When a substrate-free ZrO<sub>2</sub> film 6 cation layers thick, cut parallel to the (110) plane of the tetragonal P42/nmc crystal (top and bottom surfaces each with 2 NH<sub>3</sub> added per 26 Å², Miller indices of the 3.6 × 3.6 × 5.2 Å cell) is calculated with HSE06 on r2SCAN+rVV10 geometries (remark: this method missed its lab check; it may have no barrier to the lower form; sensitive to the arrangement of H; only metastable; the k-mesh can miss a band edge), the ionisation energy (from the bulk band edge, mean of both faces) is 6.16 eV.
When a slab model of the orthorhombic Pca21 HfO<sub>2</sub> (001) surface (free-standing, 12 cation layers) (polar axis along c, 2 H<sub>2</sub>O adsorbed on each surface and 1 H⁺ transferred from the positive to the negative surface per 26 Å² cell) is calculated with r2SCAN+rVV10 (remark: the same calculation in HSE06 missed its lab check; sensitive to the arrangement of H; the k-mesh can miss a band edge), the ionisation energy (from the bulk band edge, polarization's positive face) is 6.34 eV and the ionisation energy (from the bulk band edge, polarization's negative face) is 5.03 eV.
When a substrate-free Hf<sub>0.5</sub>Zr<sub>0.5</sub>O<sub>2</sub> film 3 cation layers thick, cut parallel to the (112) plane of the tetragonal P42/nmc crystal ((a, b, c) = (3.6, 3.6, 5.2) Å for indexing, Hf/Zr/Hf/Zr plane sequence, bare slab, symmetry-restricted) is calculated with r2SCAN+rVV10 (remark: not checked against measurements; keeps its phase only while its symmetry is held; the k-mesh can miss a band edge), the ionisation energy (mean of both faces) is 5.97 eV, the electron affinity (mean of both faces) is 2.16 eV and the calculated band gap (counting any surface states) is 3.81 eV.